orthorhombic MoTi₃Si₄ [No. 47] / DFT (r2SCAN) / V/N 14.4 Å³ per atom
(112̄0) trigonal Pd₂ScMg₂ surface [No. 164], 9.0 Å film / rev-vdW-DF2 / theoretical band gap 0.00 eV
(001) orthorhombic Ni₂RhNb surface [No. 59], 13.8 Å film / DFT-PBEsol / specific surface energy 2.83 J/m²
(112̄0) trigonal Zn₂Ba₂O₂SeTe surface [No. 156], 4.2 Å film / HISS+SOC / theoretical minimum direct energy gap 3.671 eV